Ti_Pt in hexagonal PtSn (1/16 substitution) was studied in DFT-LDA (remark: doubtful: it includes the strain energy of another functional's geometry), where its energy of substitution equals 1.20 eV. Ge substituting for Al (next to 6 Al, 2 Nb, 2 Ti and 2 W) in TiNbWAl5 (space group P4/mmm) (1 in 20) was studied in rev-vdW-DF2 (remark: doubtful: it includes the strain energy of another functional's geometry), where its energy of substitution equals 0.68 eV. Pd_Ag (next to 5 Ag, 4 Au and 3 In) in Au2Ag3In2 (space group C2/m) (1/12 substitution) was studied in r2SCAN+SOC (remark: doubtful: it includes the strain energy of another functional's geometry), where its energy of substitution equals -0.55 eV. Hf_Zr in Zr3TiWSi3 (space group P-6c2) (1/12 substitution) was studied in DFT-LDA (remark: doubtful: it includes the strain energy of another functional's geometry), where its energy of substitution equals 0.08 eV. S_N in Mo3Pd2N (space group P4_132) (1/4 substitution) was studied in DFT (PBEsol), where its energy of substitution equals 1.12 eV. Within r2SCAN meta-GGA, N_O (site 2 of 3) in Y4S3O4 (space group Amm2) (1/12 substitution) is found to have an energy of substitution of 5.96 eV. Cd_Ga (site 2 of 3) in ordered In0.625Ga0.375P0.625Sb0.375 (space group P1) (1/6 substitution) was studied in r2SCAN meta-GGA (remark: doubtful), where its energy of substitution equals 0.98 eV. Within DFT-LDA, P_Se (next to 1 Hf and 2 Ta) in TiHf2TaSe8 (space group C2/m) (1/24 substitution) (remark: doubtful: it includes the strain energy of another functional's geometry) is found to have an energy of substitution of 0.93 eV. As_P in SrTiP2O8 (space group C2/c) (1/8 substitution) was studied in r2SCAN+D3(BJ)-ATM (remark: doubtful: it includes the strain energy of another functional's geometry), where its energy of substitution equals 4.20 eV. Within TM, Ti_Bi in SrBi2O6 (space group P-31m) (1/6 substitution) is found to have an energy of substitution of -4.45 eV. Within SevenNet-l3i5 (machine-learned potential), Ge_Ga in Zn2Ga (space group I4/mmm) (1/9 substitution) (remark: doubtful: the cells may differ in a second way, such as a distortion that only some of them made, so their differences needn't come from the stated change) is found to have an energy of substitution of 0.30 eV. Within HSE06 hybrid DFT, Al_Pt in RuPt (space group P4/nmm) (1/16 substitution) is found to have an energy of substitution of -1.94 eV. In_Tl in Rb2NaTlF6 (space group Fm-3m) (1/4 substitution) was studied in r2SCAN meta-GGA (remark: doubtful), where its energy of substitution equals -3.39 eV. Within DFT (PBEsol), Sb_Ti in Ag3TiF7 (space group R3m) (1/4 substitution) is found to have an energy of substitution of 6.11 eV. Se_O (4-fold site) in Ca5Ir3O12 (space group P-62m) (1/24 substitution) was studied in SevenNet-l3i5 (machine-learned potential), where its energy of substitution equals 2.98 eV. Pb_Al in LiZn2AlO4 (space group I-42m) (1/5 substitution) was studied in r2SCAN meta-GGA, where its energy of substitution equals 6.89 eV. Within DFT (PBEsol), C_O in La2O (space group P4/mmm) (1/8 substitution) is found to have an energy of substitution of 5.92 eV. Co substituting for As in Ni5GaAs (space group P4/mmm) (1 in 4) was studied in HSE06 hybrid DFT (remark: doubtful), where its energy of substitution equals 2.68 eV. Within r2SCAN meta-GGA, Na substituting for Zr in ZrPd3Ge2 (space group Pmc21) (1 in 4) is found to have an energy of substitution of 1.51 eV. Mn_Cu in TaCuAl6 (space group P4/mmm) (1/4 substitution) was studied in HSE06 hybrid DFT, where its energy of substitution equals 0.30 eV. Pb_Sb (3-fold site) in YSb4Te7 (space group P-3m1) (1/12 substitution) was studied in DFT-LDA (remark: doubtful: it includes the strain energy of another functional's geometry), where its energy of substitution equals -1.11 eV. Within HSE06+D3(BJ), Bi substituting for Hg in montroydite (HgO) (space group Pnma) (1 in 16) (remark: doubtful: it includes the strain energy of another functional's geometry) is found to have an energy of substitution of -0.50 eV. Within r2SCAN+D3(BJ), Ge_Al in ordered CuGa0.5Al0.5Te2 (space group I-4) (1/4 substitution) (remark: doubtful: it includes the strain energy of another functional's geometry) is found to have an energy of substitution of 1.80 eV. In_Zn in Ca3Zn2As4 (space group C2/m) (1/8 substitution) was studied in mBEEF (remark: doubtful: it includes the strain energy of another functional's geometry), where its energy of substitution equals 0.46 eV.